Computed values

Formula	Space group	Theory	Result
triclinic C$_{16}$H$_{14}$O$_2$S	#2	r2SCAN+rVV10	heat of formation -0.09 eV per atom
delafossite CuScO2	R-3m	r2SCAN	valence-band separation E$_{v1}$ − E$_{v2}$ 0.55 eV
Ba3AgAu3	Imm2	r2SCAN	ε$_2$^inter(0.5 eV) 29; ε$_2$^inter(0.75 eV) 19; ε$_2$^inter(1 eV) 17; ε$_2$^inter(1.25 eV) 24; ε$_2$^inter(1.5 eV) 20; ε$_2$^inter(2 eV) 11
trigonal BiPdSe	#156	r2SCAN	heat of formation -0.31 eV per atom
tetragonal RbAgC$_2$	#123	r2SCAN	bandgap (r2SCAN, SOC not included) 2.81 eV
La3Rh4Ga2	C2/m	r2SCAN	ε$_2$^inter(3 eV) 15; ε$_2$^inter(5 eV) 6.6
monoclinic C$_{10}$H$_{12}$BrNO$_3$S	#4	r2SCAN+rVV10	bulk modulus B 12 GPa
Ti2PSe	R3m	r2SCAN	λ at the reflectance dip 460 nm; reflectivity at the dip 35 %